monoclinic HfO2 (P21/c), vacancy of Hf next to interstitial Li, charge -1 by r2SCAN => O Bader charge (one atom, 1.9 Å from the defect center) -1.27 e, O Bader charge (one atom, 2.0 Å from the defect center) -1.34 e, O Bader charge (one atom, 2.1 Å from the defect center) -0.71 e, O Bader charge (one atom, 2.2 Å from the defect center) -1.33 e, O Bader charge (one atom, 2.3 Å from the defect center) -0.75 e, O Bader charge (one atom, 2.5 Å from the defect center) -1.32 e
α-quartz GeO2 (P3121), P on Ge's site next to a vacancy of O, charge -1 by r2SCAN (remark: the vacancy's electrons may be shared out unevenly) => O Bader charge (one atom, 3.0 Å from the defect center) -1.25 e, O Bader charge (one atom, 3.1 Å from the defect center) -1.25 e, Ge Bader charge (one atom, 3.1 Å from the defect center) 1.90 e, O Bader charge (one atom, 3.2 Å from the defect center) -1.25 e, Ge Bader charge (one atom, 3.8 Å from the defect center) 2.47 e, O Bader charge (one atom, 3.8 Å from the defect center) -1.25 e
ordered Hf₀.₅Zr₀.₅O₂ (Pc, No. 7), Sc-for-Hf substitution paired with an O vacancy, polar orthorhombic phase, alternating Hf/Zr (001) layers, charge state -1, O site coordinated by 2 Hf (2.13–2.25 Å) and 2 Zr (2.13–2.26 Å) by r2SCAN (remark: the vacancy's electrons may be shared out unevenly) => O Bader charge (one atom, 3.0 Å from the defect center) -1.32 e, O Bader charge (one atom, 3.1 Å from the defect center) -1.33 e, average net Bader charge of 2 oxygen atoms at a distance of 3.2 Å from the defect centre -1.34 e, O Bader charge (one atom, 3.5 Å from the defect center) -1.32 e, O Bader charge (one atom, 3.6 Å from the defect center) -1.35 e, O Bader charge (one atom, 4.2 Å from the defect center) -1.33 e
cubic O₃Y₂ (Ia3̄, No. 206), Hf-for-Y substitution paired with an O vacancy, -1 charge state, on the yttrium site with 6 oxygen neighbors between 2.25 and 2.33 Å by r2SCAN (remark: the vacancy's electrons may be shared out unevenly) => O Bader charge (one atom, 5.2 Å from the defect center) -1.47 e, O Bader charge (one atom, 5.3 Å from the defect center) -1.47 e, O Bader charge (one atom, 5.5 Å from the defect center) -1.47 e, O Bader charge (one atom, 6.5 Å from the defect center) -1.47 e
bare CoSi2(111), ending in a Si-Co-Si trilayer, O atom (in O3Ru; bonded to Ru, and to Si and Co of the surface) of reacted RuO4 (split into O3Ru (on Co and Si) and O (on Co and Si)), coverage 0.91 per nm² by r2SCAN on r2SCAN+rVV10 geometries (remark: other products may be lower) => O Bader charge (ground state) -1.24 e, O Bader charge (core-hole state, incl. hole charge) -0.83 e, screening electrons gained by the adsorbate with the core hole (Bader count, which overstates charge transfer) 0.69
hydroxylated hexagonal La₂O₃(0001) surface at a coverage of 10.0 OH nm⁻², surface O atom (bonded to 2 La, and to Ti of the adsorbate; 0.1 Å below the adsorbate-free surface's top heavy atom) beside the adsorbed product of the step O-Ti(NMe2)3* + H2O → O-Ti(NMe2)2(OH)* + HNMe2 (earlier: Ti(NMe2)4 binds at O-H and loses NMe2 as HNMe2), θ = 0.83 nm⁻² by r2SCAN on r2SCAN+rVV10 geometries (remark: one of several forms of this termination; the surface is metastable, as it has a lower form; the product may have lower forms; a little less sure, as it converged slowly) => O Bader charge (core-hole state, incl. hole charge) -0.76 e
orthorhombic Hf₀.₅Zr₀.₅O₂ capacitor with TiN(111) electrodes and an excess of 5.6 oxygen atoms per nm², added O atom (bonded to 2 Ti at 2.01 to 2.20 Å and 2 Zr at 2.18 to 2.28 Å; 1.5 Å into the orthorhombic Hf0.5Zr0.5O2 from the electrode's outer plane that the polarization points away from) at interstitial O (1.5 Å into the orthorhombic Hf0.5Zr0.5O2 from the electrode's outer plane that the polarization points away from) in a stack by r2SCAN (remark: one small model of the interface; the oxide has a head-to-head domain wall; includes a wider rearrangement of the stack; atoms move off their sites) => O Bader charge (ground state) -1.35 e, increase in electron population on the core-hole atom from states within about 1 eV of the Fermi energy -0.02
bixbyite In₂O₃ (Ia3̄, No. 206), Hf-for-In substitution paired with a F interstitial, charge 0, on the In site with 6 O at 2.13 to 2.23 Å, atom: O with 1 Hf at 2.06 Å, 3 In at 2.08 to 2.62 Å and 1 F at 2.38 Å, 2.1 Å from the defect by r2SCAN => net Bader charge on O in the ground state -1.29 e, O Bader charge variation ΔQ with respect to the perfect lattice 0.00 e